At the PBE0-D3(BJ) on r²SCAN+rVV10 geometries level, the reaction Si-N + HCl → Si-Cl + H-N of one molecule with one Si-N bond in Si$_{4}$O$_{5}$N$_{2}$ with an amorphous structure (a single 1.73 Å bond taken as typical, Si under attack has 2 Si–O and 2 Si–N bonds, leaving N bridges 3 Si with angles of 123° and 125° to the attacked bond) (remark: not checked against measurements; a learned potential made the glass) shows a pre-reaction complex (PRC) formation energy from the free gas molecule and the empty glass host of 0.39 eV.
At the r²SCAN on r²SCAN+rVV10 geometries level, the reaction Si-H + CH3OH → Si-OCH3 + H2 of one molecule with one Si-H bond in a-SiC:H (42 at.% H, Si$_{40}$C$_{44}$H$_{60}$) (one typical 1.49 Å Si–H bond, bonded neighbours: 1 H and 3 C for the target Si, 1 Si for the outgoing H) (remark: not checked against measurements; the glass is a bond-switching model) shows a pre-reaction complex (PRC) formation energy from the free gas molecule and the empty glass host of 0.98 eV.
According to rev-vdW-DF2 on r²SCAN+rVV10 geometries, the reaction Mg-O + H2 → Mg-H + H-O of one molecule with one Mg-O bond in MgSiO$_{3}$ with an amorphous structure (at one representative 2.03 Å Mg–O bond, attacked Mg coordinated by 5 O, leaving O by 1 Si and 2 Mg at 121° and 124° to that bond) (remark: not checked against measurements; a learned potential made the glass; the search is unsure in glasses with a metal) has a pre-reaction complex (PRC) formation energy from the free gas molecule and the empty glass host of 0.40 eV.
At the r²SCAN+rVV10 level, the reaction Ge-Se + NH3 → Ge-NH2 + H-Se of one molecule with one Ge-Se bond in GeSe$_{2}$ with an amorphous structure (one site chosen for a low-lying TS, d(Ge–Se) = 2.37 Å, ∠Ge–Se–Ge = 101°, 4 Se on the attacked Ge, 2 Ge on the leaving Se) (remark: not checked against measurements; a learned potential made the glass) shows a pre-reaction complex (PRC) formation energy from the free gas molecule and the empty glass host of -0.42 eV.
According to rev-vdW-DF2 on r²SCAN+rVV10 geometries, the reaction Ti-O + NH3 → Ti-NH2 + H-O of one molecule with one Ti-O bond in TiSi$_{2}$O$_{6}$ with an amorphous structure (for one reaction site picked to give a low-energy transition state, where O joining 1 Si and 1 Ti at 140° is displaced from Ti bonded to 6 O, breaking a 1.82 Å bond) (remark: not checked against measurements; a learned potential made the glass; other bonds change too; the search is unsure in glasses with a metal) has a pre-reaction complex (PRC) formation energy from the free gas molecule and the empty glass host of -0.77 eV.
At the r²SCAN on r²SCAN+rVV10 geometries level, the reaction Si-N + H2 → Si-H + H-N of one molecule with one Si-N bond in Hf$_{2}$Si$_{2}$O$_{5}$N$_{2}$ with an amorphous structure (one site chosen for a low TS energy: bond length 1.71 Å, Si under attack bound to 2 O and 2 N, departing N bound to 1 Si and 3 Hf at 84°, 123° and 134° from the bond) (remark: not checked against measurements; a learned potential made the glass; the search is unsure in glasses with a metal) shows a pre-reaction complex (PRC) formation energy from the free gas molecule and the empty glass host of 0.19 eV.
According to PBE0-D3(BJ) on r²SCAN+rVV10 geometries, the reaction Sn-O + H2O → Sn-OH + H-O of one molecule with one Sn-O bond in ZnSnO$_{3}$ with an amorphous structure (one reaction site chosen for a low transition state: 2.15 Å bond, attacked Sn 6-fold coordinated by O, leaving O linked to 2 Sn and 1 Zn, making angles of 102° and 103° with the bond) (remark: not checked against measurements; a learned potential made the glass; other bonds change too; the search is unsure in glasses with a metal) has a pre-reaction complex (PRC) formation energy from the free gas molecule and the empty glass host of -0.46 eV.
At the r²SCAN on r²SCAN+rVV10 geometries level, the reaction Si-O + HBr → Si-Br + H-O of one molecule with one Si-O bond in regular-density glassy SiO$_{2}$ (structure created by bond switching) (one site chosen for a low-lying TS, d(Si–O) = 1.62 Å, ∠Si–O–Si = 122°, 4 O on the attacked Si, 2 Si on the leaving O) (remark: not checked against measurements; the glass is a bond-switching model) shows a pre-reaction complex (PRC) formation energy from the free gas molecule and the empty glass host of 0.49 eV.
According to r²SCAN+rVV10, the reaction Ge-Ge + H2 → Ge-H + H-Ge of one molecule with one Ge-Ge bond in GeSe with an amorphous structure (at one 2.5 Å bond picked for a low product, with the attacked Ge bonded to 3 Se and 1 Ge, and the leaving Ge to 4 Ge at angles of 82°, 107° and 112° to the bond) (remark: not checked against measurements; a learned potential made the glass) has a pre-reaction complex (PRC) formation energy from the free gas molecule and the empty glass host of 0.39 eV.
According to r²SCAN on r²SCAN+rVV10 geometries, the reaction Si-O + CH3OH → Si-OCH3 + H-O of one molecule with one Si-O bond in organosilicate glass (SiCOH) with CH2 as a quarter of its bridges (modelled as Si32C16O48H32) (at one 1.64 Å bond picked for a low product, with the attacked Si bonded to 3 O and 1 C, and the leaving O to 2 Si at an angle of 135° to the bond) (remark: not checked against measurements; the glass is a bond-switching model) has a pre-reaction complex (PRC) formation energy from the free gas molecule and the empty glass host of -0.15 eV.
According to r²SCAN on r²SCAN+rVV10 geometries, the reaction Si-O + HBr → Si-Br + H-O of one molecule with one Si-O bond in SiO$_{2}$ glass with six Si atoms per OH group (represented by Si$_{36}$O$_{75}$H$_{6}$) (one bond chosen as representative, 1.61 Å long, coordination 4 O at the attacked Si and 2 Si at the leaving O, angle at that O 170°) (remark: not checked against measurements; the glass is a bond-switching model) has a pre-reaction complex (PRC) formation energy from the free gas molecule and the empty glass host of 0.09 eV.
At the rev-vdW-DF2 on r²SCAN+rVV10 geometries level, the reaction La-O + H2O → La-OH + H-O of one molecule with one La-O bond in La$_{2}$O$_{3}$ with an amorphous structure (at one representative 2.34 Å La–O bond, attacked La coordinated by 7 O, leaving O by 4 La at 96°, 102° and 102° to that bond) (remark: not checked against measurements; a learned potential made the glass; other bonds change too; the search is unsure in glasses with a metal) shows a pre-reaction complex (PRC) formation energy from the free gas molecule and the empty glass host of 0.35 eV.
According to r²SCAN on r²SCAN+rVV10 geometries, the reaction Nb-O + HF → Nb-F + H-O of one molecule with one Nb-O bond in amorphous Nb2O5 (at one 1.83 Å bond picked as typical, with the attacked Nb bonded to 5 O, and the leaving O to 2 Nb at an angle of 136° to the bond) (remark: not checked against measurements; a learned potential made the glass; the search is unsure in glasses with a metal) has a pre-reaction complex (PRC) formation energy from the free gas molecule and the empty glass host of -0.42 eV.
At the PBE0-D3(BJ) on r²SCAN+rVV10 geometries level, the reaction P=O + H2 → P(H)-OH of one molecule with one P=O bond in borophosphosilicate glass with three B and two P to 14 Si (modelled as Si28B6P4O75) (at one 1.46 Å bond picked for a low transition state, with the attacked P bonded to O at 1.46, O at 1.55, O at 1.57 and O at 1.57 Å, and the double bond's O to 1 P) (remark: not checked against measurements; the glass is a bond-switching model) shows a pre-reaction complex (PRC) formation energy from the free gas molecule and the empty glass host of 0.19 eV.
According to PBE0-D3(BJ) on r²SCAN+rVV10 geometries, the reaction Al-O + H2 → Al-H + H-O of one molecule with one Al-O bond in HfAl$_{2}$O$_{5}$ with an amorphous structure (one typical scissile bond of 1.79 Å, first coordination shell of the attacked Al: 4 O, of the leaving O: 2 Al, 2 Hf at 107°, 109° and 110° from the bond) (remark: not checked against measurements; a learned potential made the glass; other bonds change too; the search is unsure in glasses with a metal) has a pre-reaction complex (PRC) formation energy from the free gas molecule and the empty glass host of 1.52 eV.
At the rev-vdW-DF2 on r²SCAN+rVV10 geometries level, the reaction Ta-N + H2 → Ta-H + H-N of one molecule with one Ta-N bond in Ta$_{3}$N$_{5}$ with an amorphous structure (attack on Ta bonded to 6 N, cleaving one typical 2.18 Å bond to N that links 3 Ta, at 92° and 95° to that bond) (remark: not checked against measurements; a learned potential made the glass; the search is unsure in glasses with a metal) shows a pre-reaction complex (PRC) formation energy from the free gas molecule and the empty glass host of 1.44 eV.